Calculated properties

a-Ge20Si31Te49 / r2SCAN+rVV10 (remark: a learned potential made the glass; this method failed its lab check; its conductivities tend to be low) / thermal conductivity at 100 K from Allen-Feldman theory: 0.127 W/(m K) / thermal conductivity at 150 K from Allen-Feldman theory: 0.134 W/(m K) / thermal conductivity at 200 K from Allen-Feldman theory: 0.138 W/(m K) / thermal conductivity at 250 K from Allen-Feldman theory: 0.140 W/(m K) / thermal conductivity at 400 K from Allen-Feldman theory: 0.142 W/(m K) / thermal conductivity at 500 K from Allen-Feldman theory: 0.142 W/(m K)
a-Al0.78Ti0.22O1.61 / r2SCAN+rVV10 (remark: a learned potential made the glass; this method failed its lab check; its conductivities tend to be low) / thermal conductivity at 600 K from Allen-Feldman theory: 1.75 W/(m K)
a-Ga10Se75Si15 / a learned potential / density (d): 3.765 g/cm3 / number density of atoms: 32.201 atoms/nm³ / MCN: 2.537
amorphous Zr80Mg12Sr8 oxynitride with 17% N / r2SCAN+rVV10 (remark: a learned potential made the glass) / harmonic heat capacity at 500 K: 0.547 kJ/(kg K) / harmonic heat capacity at 600 K: 0.565 kJ/(kg K)